First-principles data

We ran r2SCAN meta-GGA on YSc2Al3 in P4/mmm, #123 and found that its unscreened plasma energy of free electrons is 3.41 eV, its least unscreened plasma energy over polarisations is 2.97 eV, its lowest plasmon is 14.22 eV, its plasmonic quality −ε1/ε2 at 633 nm is 0.02, its sunlight absorbed by an opaque piece is 43 % and its daylight through a 10 nm film is 17 %.
When La4RuSe2S in P2/m, #10 is calculated with r2SCAN+rVV10, the unscreened plasma energy of free electrons is 2.69 eV, the least unscreened plasma energy over polarisations is 2.05 eV, the lowest plasmon is 11.24 eV, the sunlight absorbed by an opaque piece is 63 %, the daylight through a 10 nm film is 43 % and the width of hyperbolic range is 0.00 eV.